First-principles data

| Crystal | Space group | Method | Result |
|---|---|---|---|
| RbPb2PuCl8 | Pmmm | r2SCAN+rVV10 | electron mass (along a) 38 m_e |
| La<sub>2</sub>Au<sub>3</sub>Al<sub>5</sub> | Ibam | DFT-r2SCAN | calculated band gap 0.00 eV |
| KLaMo<sub>2</sub>O<sub>8</sub> | P-3m1 | DFT-HSE06 | calculated band gap 5.64 eV |
| Mg<sub>2</sub>WRh<sub>5</sub>B<sub>2</sub> | P4/mbm | DFT-r2SCAN | resistivity times mean free path along worst axis 27.8 ×10⁻¹⁶ Ω m² |